Simulation summary

At the sX-LDA level, monoclinic Cd₄Hg₆Se₄Te₅S [Pm] (remark: doubtful: it includes the strain energy of another functional's geometry) shows an energy of mixing ΔE_mix (reference states: Cd₂Hg₃Se₂Te₃ and Cd₂Hg₃Se₂S₃, both in space group R3m) of -3.956 meV/atom.